monoclinic NbAgCl₆ [C2]
functional: r2SCAN+rVV10
mass density: 3.34 g/cm³
E_coh: 3.56 eV per atom

tetragonal AlBe₃Pd₂Ni₂ [P4/mmm]
functional: r²SCAN
magnetization M: 0.00 μB per atom

tetragonal Cu₂As [P4/nmm]
functional: PBEsol with the coupling to phonons
γ: 3.27 mJ/(mol K²)

orthorhombic IrLi₃H₄ [Cmcm]
functional: r²SCAN
mass density: 4.89 g/cm³
energy above the convex hull of competing phases: 10 meV per atom
E_coh: 3.13 eV per atom

tetragonal InRu₂Y₂ [P4/mbm]
functional: linear response in PBEsol
electron-phonon coupling constant: 0.74

chalcopyrite zinc silicon diphosphide
functional: DD-r2SCANH with spin-orbit coupling
calculated E_gap: 2.06 eV
experiment: band gap = 2.15 eV (chalcopyrite, single crystal, 77 K, pseudodirect, lowest of three valence bands, polarized optical absorption)

tetragonal Os₂ThP₂ [I4/mmm]
functional: r²SCAN
E_form: -0.81 eV per atom

Pd5InS [P4/mmm]
functional: r²SCAN
smallest principal value of the plasma frequency tensor: 3.12 eV
ωp (maximum over directions): 3.52 eV
root mean square Fermi velocity: 3.74 10⁵ m/s
resistivity scaling figure of merit ρ0 × λ: 19.9 10⁻¹⁶ Ω m²
product of bulk resistivity and mean free path along the most favourable axis: 19.2 10⁻¹⁶ Ω m²
resistivity–mean free path product along the least favorable axis: 20.3 10⁻¹⁶ Ω m²